Calculated properties

Calculations on Cu solute atom at the Σ9 (114) symmetric tilt grain boundary about the [1-10] axis in body-centred cubic W (solute on the W site 1.4 Å away from the interface plane, boundary area of 0.85 nm² per solute atom) with r2SCAN (remark: this method missed its lab check) yield an energy of the segregated solute minus that of the solute on a substitutional site in bulk W of -0.72 eV.